With DFT (r2SCAN), we obtain for the neutral point defect V_Ni (site 4 of 4) in Pd3Ni7 [C2/m, monoclinic] (30-atom supercell) a density of states within about 0.4 eV of the Fermi level of 1.117 states/eV per atom, a spin polarisation near the Fermi level of -74.43 % and a largest spin moment on one atom of 0.875 μB. With HSEsol, we obtain for a two-dimensional (2D) nanosheet of Zr3S3Se2Te [Cm, monoclinic] (1 layer thick) a calculated band gap of 0.60 eV. Calculations on CaY2Cu2Al7 [R-3m, rhombohedral] with DFT (r2SCAN) yield a density of states within about 0.4 eV of the Fermi level of 0.364 states/eV per atom. Calculations on Sc2Ge2O7 [Fd-3m, cubic] with DFT (PBEsol) yield a median energy of the optical transitions of 7.838 eV. Calculations on NbWTi2C4 [C2/m, monoclinic] with DFT (PBEsol) yield a density of states within about 0.4 eV of the Fermi level of 0.342 states/eV per atom. With vdW-DF-cx, we obtain for Au substituting for Si in Hf3Si2 [P4/mbm] (1 in 12) a density of states within about 0.4 eV of the Fermi level of 0.702 states/eV per atom. With HSE12, we obtain for a (10-10) surface slab of SrPt2CuSi2 (film thickness ~11 Å, plane indexed on the ordered lattice, Ni replacing the outermost Pt atoms) a calculated band gap of 0.00 eV. With GAM, we obtain for the neutral point defect Ag_i in Ag5Cu2 [C2/m, monoclinic] (35-atom supercell) a density of states within about 0.4 eV of the Fermi level of 0.277 states/eV per atom. With BEEF-vdW, we obtain for the point defect Sb_Cu in CuMoO4-III [P-1, triclinic] (on 1 of 4 sublattice sites) (remark: not the ground state; doubtful: it includes the strain energy of another functional's geometry) a substitution energy of -1.80 eV. Calculations on P substituting for O in CaCoC2O6 [R-3] (1 in 24) with r2SCAN+rVV10 yield a net spin moment of the cell of 13 μB and a largest spin moment on one atom of 2.680 μB. With DFT (r2SCAN), we obtain for the neutral point defect Al_Ga (5-fold site) in Ba2AuGa3Al4 [P-4m2, tetragonal] (30-atom supercell) a density of states within about 0.4 eV of the Fermi level of 0.342 states/eV per atom. With HISS+SOC, we obtain for a (110) surface slab of Sr2CaMg3 (thickness: approx. 9 Å, indexing: ordered cell) a work function of 2.98 eV.